First-principles data

Within derived from G₀W₀@r2SCAN (with r2SCAN's spin-orbit coupling added), ordered chalcopyrite ZnSnP$_2$ is found to have a computed absolute difference between the G0W0+SOC band gap and 1.7 eV of 0.06 eV.

ScTiIr5P2 (P4/mmm) was studied in GGA-PBEsol, where its average volume per atom equals 14.4 A^3/atom.

Within r²SCAN, ThFe$_2$SiC (Cmcm) is found to have a density ρ of 8.65 g cm⁻³, a decomposition energy (negative if stable) of -18 meV per atom, an E$_{coh}$ of 5.92 eV/atom and a N(E$_F$) of 0.45 per eV per atom.

Within r2SCAN+rVV10, BaPb$_3$Cl$_8$ (I4/mmm) is found to have a magnetic moment per atom of 0.00 μB per atom.

ErMg$_3$ (Fm-3m) was studied in PBEsol, at 300 K with vibrations, where its finite-temperature volume V at 300 K (DFT-PBEsol, vibrations included) equals 23.98 A^3/atom.

Within HSE06, SrBeAsH (P3m1) is found to have a computed VBM–CBM gap of 2.18 eV.

Pb$_3$Sb$_2$Te$_6$ (R-3m) was studied in r2SCAN+rVV10, where its average volume per atom equals 33.5 A^3/atom.

Within r2SCAN+rVV10, Sr$_2$(CN$_2$)F$_2$ (P-3m1) is found to have a magnetic moment per atom of 0.00 μB per atom.

Within r2SCAN+rVV10, NaSn$_2$Cl$_5$ (I4/mcm) is found to have a magnetic moment per atom of 0.00 μB per atom.

Within a calculation of effective masses (r2SCAN on HSE06's structure, without spin-orbit coupling), HgAs$_2$O$_6$ (P-31m) is found to have an effective hole mass m$_h$* along the direction of smallest mass of 0.73 m_0, a largest principal effective mass of holes of 1.34 m_0, a splitting between the top two valence bands at the VBM of 0.00 eV, a r2SCAN minimum direct CB1–CB2 splitting near the CBM of 4.12 eV and a smallest energy separation to the next band among states near the valence band maximum of 0.00 eV.

Within DD-r2SCANH with spin-orbit coupling, CsSb2F7 (Fmm2) is found to have a computed VBM–CBM gap of 6.96 eV.

Within r²SCAN, CeS$_2$ (Fm-3m) is found to have a formation energy from the elements of -2.02 eV/atom. Experimentally, CeS2 (phase not stated) has a formation enthalpy of -153.9 kcal/mol, or -2.225 eV/atom (298 K).

Within r²SCAN, MoZn$_3$ (Pm-3m) is found to have an average volume per atom of 14.0 A^3/atom.

Ga$_4$GeS$_4$ (Cc) was studied in r2SCAN+rVV10, where its density ρ equals 3.99 g cm⁻³, its decomposition energy (negative if stable) equals 30 meV per atom and its E$_{coh}$ equals 3.82 eV/atom.

Within r²SCAN, Cs2SrTa2O7 (C2/c) is found to have a density ρ of 5.48 g cm⁻³, a decomposition energy (negative if stable) of 110 meV per atom and an E$_{coh}$ of 6.10 eV/atom.

Within vdW-DF-cx, BiAs (R3m) is found to have a magnetic moment per atom of 0.00 μB per atom.